DFT results

Compound & Space group & Case & Theory & Remark & Result \\
\hline
α-Al2O3 & R-3c & Y on Al's site next to interstitial H, in its lowest form at each charge & DD-r2SCAN & not checked against measurements & relaxation volume for q = -1, E$_F$ at the VBM 18.2 Å3; relaxation volume at charge -1, Fermi level at the bottom of the conduction band 10.1 Å3; strain derivative of the defect formation energy, dE_f/dε, for biaxial tension in the (001) plane, q = -1, E$_F$ at the VBM -693 meV/%; rate of change of formation energy with axial tensile strain, stress applied along [100] only, charge -1, electron chemical potential at the valence band maximum -244 meV/% \\
4H-SiC & P63mc & Ti on Si's site next to interstitial H, in its lowest form at each charge & DD-r2SCAN & not checked against measurements & relaxation volume for q = +1, E$_F$ at the VBM 9.4 Å3; relaxation volume at charge +1, Fermi level at the bottom of the conduction band 9.9 Å3; strain derivative of the defect formation energy, dE_f/dε, for biaxial tension in the (001) plane, q = +1, E$_F$ at the VBM -342 meV/%; strain derivative of the defect formation energy for uniaxial stress along [100] (tensile strain positive), charge state +1, E$_F$ at the VBM, minimum over defect orientations -139 meV/%; maximum strain derivative of the defect formation energy over orientations, uniaxial tension along [100], charge state +1, Fermi level at the VBM -135 meV/% \\
Cu2O & Pn-3m & Zn on Cu's site next to a vacancy of Cu, in its lowest form at each charge & HSE06 & not checked against measurements & relaxation volume ΔV$_{rel}$ of the 0 charge state -17.9 Å3; minimum dE_f/dε over defect orientations for biaxial tensile strain in the (001) plane, charge state 0 10 meV/%; largest (most positive or least negative) strain derivative of the formation energy among defect orientations, (001) biaxial tension, q = 0 95 meV/%; rate of change of the formation energy with uniaxial-stress tensile strain along [110], q = 0, lowest value over orientations 1 meV/%; highest slope of formation energy vs. tensile strain among defect orientations, uniaxial stress along [110], charge 0 63 meV/% \\
MgO (magnesium monoxide) & - & titanium–gallium defect pair (Ti$_{\mathrm{Mg}}$–Ga$_{\mathrm{Mg}}$), minimum-energy configuration at every charge state & HSE06 & the pair may not be bound; not checked against measurements & relaxation volume for q = +2, E$_F$ at the VBM 3.0 Å3; relaxation volume at charge +2, Fermi level at the bottom of the conduction band 23.7 Å3 \\
cassiterite (tin(IV) oxide) & - & niobium dopant on a tin site, minimum-energy configuration at every charge state & DD-r2SCAN & not checked against measurements & relaxation volume for q = +1, E$_F$ at the VBM -2.1 Å3; relaxation volume at charge +1, Fermi level at the bottom of the conduction band 6.5 Å3; strain derivative of the defect formation energy, dE_f/dε, for biaxial tension in the (001) plane, q = +1, E$_F$ at the VBM 31 meV/%; rate of change of formation energy with axial tensile strain, stress applied along [100] only, charge +1, electron chemical potential at the valence band maximum 6 meV/% \\
GaAs (gallium monoarsenide) & - & sulfur–copper defect pair (S$_{\mathrm{As}}$–Cu$_{\mathrm{Ga}}$), minimum-energy configuration at every charge state & HSE06 & - & relaxation volume for q = -1, E$_F$ at the VBM -9.7 Å3; relaxation volume at charge -1, Fermi level at the bottom of the conduction band -28.5 Å3; strain derivative of the defect formation energy, dE_f/dε, for biaxial tension in the (001) plane, q = -1, E$_F$ at the VBM 50 meV/%; strain derivative of the defect formation energy for uniaxial stress along [110] (tensile strain positive), charge state -1, E$_F$ at the VBM, minimum over defect orientations 24 meV/%; maximum strain derivative of the defect formation energy over orientations, uniaxial tension along [110], charge state -1, Fermi level at the VBM 26 meV/% \\
cubic Zr$_3$Al & Pm-3m, No. 221 & vacancy–nitrogen defect pair (Vac$_{\mathrm{Zr}}$–N$_{\mathrm{i}}$) & r2SCAN & - & ΔV$_{rel}$, 216-site supercell -1.8 Å3; minimum interatomic distance between the defect atom and Zr 2.17 angstrom; d(N–vac) 2.14 angstrom \\
rutile GeO2 & P42/mnm & As on Ge's site next to Si on Ge's site, in its lowest form at each charge & HSE06 & not checked against measurements & relaxation volume for q = +1, E$_F$ at the VBM -5.3 Å3; relaxation volume at charge +1, Fermi level at the bottom of the conduction band 3.2 Å3; strain derivative of the defect formation energy, dE_f/dε, for biaxial tension in the (001) plane, q = +1, E$_F$ at the VBM 65 meV/%; rate of change of formation energy with axial tensile strain, stress applied along [100] only, charge +1, electron chemical potential at the valence band maximum 18 meV/% \\
c-boron nitride & - & vacancy–beryllium defect pair (Vac$_{\mathrm{B}}$–Be$_{\mathrm{B}}$), minimum-energy geometry along the jump path & r2SCAN & the pair may not be bound; not checked against measurements & relaxation volume for q = -4, E$_F$ at the VBM 7.4 Å3; relaxation volume at charge -4, Fermi level at the bottom of the conduction band 5.2 Å3 \\
diamond (carbon) & - & hydrogen–sulfur defect pair (H$_{\mathrm{i}}$–S$_{\mathrm{C}}$), minimum-energy configuration at every charge state & HSE06 & - & relaxation volume for q = +1, E$_F$ at the VBM 9.8 Å3; relaxation volume at charge +1, Fermi level at the bottom of the conduction band 10.7 Å3; strain derivative of the defect formation energy, dE_f/dε, for biaxial tension in the (001) plane, q = +1, E$_F$ at the VBM -506 meV/%; strain derivative of the defect formation energy for uniaxial stress along [110] (tensile strain positive), charge state +1, E$_F$ at the VBM, minimum over defect orientations -298 meV/%; maximum strain derivative of the defect formation energy over orientations, uniaxial tension along [110], charge state +1, Fermi level at the VBM -203 meV/% \\
diamond cubic Si & Fd-3m & Au on Si's site next to B on Si's site, in its lowest form at each charge & HSE06 & - & relaxation volume for q = +1, E$_F$ at the VBM -14.6 Å3; relaxation volume at charge +1, Fermi level at the bottom of the conduction band -17.4 Å3; strain derivative of the defect formation energy, dE_f/dε, for biaxial tension in the (001) plane, q = +1, E$_F$ at the VBM 112 meV/%; strain derivative of the defect formation energy for uniaxial stress along [110] (tensile strain positive), charge state +1, E$_F$ at the VBM, minimum over defect orientations 17 meV/%; maximum strain derivative of the defect formation energy over orientations, uniaxial tension along [110], charge state +1, Fermi level at the VBM 88 meV/% \\
GaP (gallium monophosphide) & - & vacancy–zinc defect pair (Vac$_{\mathrm{P}}$–Zn$_{\mathrm{Ga}}$), minimum-energy configuration at every charge state & HSE06 & not checked against measurements & relaxation volume for q = -1, E$_F$ at the VBM -12.4 Å3; relaxation volume at charge -1, Fermi level at the bottom of the conduction band -9.1 Å3; minimum dE_f/dε over defect orientations for biaxial tensile strain in the (001) plane, q = -1, E$_F$ at the VBM 41 meV/%; largest (most positive) strain derivative of the formation energy among defect orientations, (001) biaxial tension, charge state -1, Fermi level at the valence band maximum 149 meV/%; strain derivative of the defect formation energy for uniaxial stress along [110] (tensile strain positive), charge state -1, E$_F$ at the VBM, minimum over defect orientations 8 meV/%; maximum strain derivative of the defect formation energy over orientations, uniaxial tension along [110], charge state -1, Fermi level at the VBM 127 meV/% \\
GaN (gallium mononitride) & - & manganese–arsenic defect pair (Mn$_{\mathrm{Ga}}$–As$_{\mathrm{N}}$), minimum-energy configuration at every charge state & HSE06 & not checked against measurements & relaxation volume ΔV$_{rel}$ of the 0 charge state 17.0 Å3; rate of change of formation energy with (001) in-plane biaxial tensile strain at charge 0 -440 meV/%; strain derivative of the defect formation energy under uniaxial tension along [100], charge state 0 -150 meV/% \\
rhombohedral lanthanum aluminum oxide & - & calcium–calcium defect pair (Ca$_{\mathrm{La}}$–Ca$_{\mathrm{La}}$), minimum-energy configuration at every charge state & HSE06 & rough, as the host's stress is far from linear; not checked against measurements & relaxation volume for q = +1, E$_F$ at the VBM -3.0 Å3; relaxation volume at charge +1, Fermi level at the bottom of the conduction band -4.4 Å3 \\
wurtzite AlN & P63mc & Be on Al's site next to Y on Al's site, in its lowest form at each charge & HSE06 & not checked against measurements & relaxation volume for q = -1, E$_F$ at the VBM 8.5 Å3; relaxation volume at charge -1, Fermi level at the bottom of the conduction band 1.5 Å3; strain derivative of the defect formation energy, dE_f/dε, for biaxial tension in the (001) plane, q = -1, E$_F$ at the VBM -353 meV/%; strain derivative of the defect formation energy for uniaxial stress along [100] (tensile strain positive), charge state -1, E$_F$ at the VBM, minimum over defect orientations -132 meV/%; maximum strain derivative of the defect formation energy over orientations, uniaxial tension along [100], charge state -1, Fermi level at the VBM -113 meV/% \\
Si2N2O & Cmc21 & Al on Si's site next to Al on Si's site, in its lowest form at each charge & r2SCAN & not checked against measurements & relaxation volume for q = -1, E$_F$ at the VBM 15.3 Å3; relaxation volume at charge -1, Fermi level at the bottom of the conduction band 4.7 Å3 \\
β-Ga2O3 & C2/m & Zn on Ga's site next to a vacancy of O, in its lowest form at each charge & r2SCAN & not checked against measurements & relaxation volume for q = +1, E$_F$ at the VBM 3.8 Å3; relaxation volume at charge +1, Fermi level at the bottom of the conduction band 11.0 Å3; strain derivative of the defect formation energy, dE_f/dε, for biaxial tension in the (001) plane, q = +1, E$_F$ at the VBM -51 meV/%; rate of change of formation energy with axial tensile strain, stress applied along [100] only, charge +1, electron chemical potential at the valence band maximum 28 meV/% \\
wurtzite BeO & P63mc & interstitial Ar, in the lowest form on its migration path & PBEsol & a rival form or path lies close; not checked against measurements & relaxation volume ΔV$_{rel}$ of the 0 charge state 22.3 Å3 \\
CdTe (cadmium(II) telluride) & - & interstitial oxygen atom, minimum-energy geometry along the jump path & r2SCAN & a rival form or path lies close; not checked against measurements & relaxation volume ΔV$_{rel}$ of the 0 charge state 14.1 Å3 \\
Ge (germanium) & - & sulfur–sulfur defect pair (S$_{\mathrm{Ge}}$–S$_{\mathrm{Ge}}$), minimum-energy configuration at every charge state & HSE06 & - & relaxation volume for q = +2, E$_F$ at the VBM 4.7 Å3; relaxation volume at charge +2, Fermi level at the bottom of the conduction band 20.9 Å3; strain derivative of the defect formation energy, dE_f/dε, for biaxial tension in the (001) plane, q = +2, E$_F$ at the VBM -28 meV/%; strain derivative of the defect formation energy for uniaxial stress along [110] (tensile strain positive), charge state +2, E$_F$ at the VBM, minimum over defect orientations -75 meV/%; maximum strain derivative of the defect formation energy over orientations, uniaxial tension along [110], charge state +2, Fermi level at the VBM 48 meV/% \\
WSi2 & I4/mmm & P migration by the interstitial mechanism, on the way P takes a site of Si and pushes that atom out, at the highest saddle for diffusion in three dimensions, P next to 2 Si and 3 W & r2SCAN & rough, from a coarse k-mesh & defect relaxation volume 25.3 Å3 \\
tetragonal HfSiO$_4$ (hafnium(IV) silicate) & I4$_1$/amd, No. 141 & hydrogen–lanthanum defect pair (H$_{\mathrm{i}}$–La$_{\mathrm{Hf}}$), minimum-energy configuration at every charge state & DD-r2SCAN & not checked against measurements & relaxation volume for q = +1, E$_F$ at the VBM 18.9 Å3; relaxation volume at charge +1, Fermi level at the bottom of the conduction band 22.8 Å3 \\
ferroelectric orthorhombic hafnium dioxide & - & vacancy–strontium defect pair (Vac$_{\mathrm{O}}$–Sr$_{\mathrm{Hf}}$), minimum-energy configuration at every charge state & r2SCAN & not checked against measurements & relaxation volume ΔV$_{rel}$ of the 0 charge state 8.9 Å3; rate of change of formation energy with (001) in-plane biaxial tensile strain at charge 0 -112 meV/%; strain derivative of the defect formation energy under uniaxial tension along [100], charge state 0 -60 meV/% \\
tetragonal Ta$_4$N$_5$ & I4/m, No. 87 & interstitial fluorine atom, lowest-energy site, F coordinated by 6 N and 3 Ta & r2SCAN & rough, from a coarse k-mesh & defect relaxation volume 6.1 Å3 \\